[DFT (r2SCAN)] NiAs-type titanium monosulphide, +3% [11-20]/[1-100] shear strain: mean NN distance = 2.467 Å, shortest S–neighbor distance in the first coordination shell = 2.467 Å, first-shell S bond distance (max.) = 2.485 Å